- Ru<sub>2</sub>TaNbO<sub>8</sub> (Immm): LDA (remark: doubtful: it includes the strain energy of another functional's geometry) energy of mixing from RuNbO4 and RuTaO4 in the Cmmm structure -0.346 meV/atom